Calculated properties

We ran r2SCAN + SOC on electrons in NaSr3TaO6 in R-3c, #167 and found that its S (600 K, doping 1e+18 cm⁻³) is -714 uV/K, its S (600 K, doping 1e+19 cm⁻³) is -516 uV/K, its S (600 K, doping 1e+20 cm⁻³) is -318 uV/K and its S (600 K, doping 1e+21 cm⁻³) is -128 uV/K. When electrons in beta-MoGe2 is calculated with HSE06 + SOC, the S (600 K, doping 1e+18 cm⁻³) is -4 uV/K, the S (600 K, doping 1e+19 cm⁻³) is -4 uV/K, the S (600 K, doping 1e+20 cm⁻³) is -8 uV/K and the S (600 K, doping 1e+21 cm⁻³) is -51 uV/K.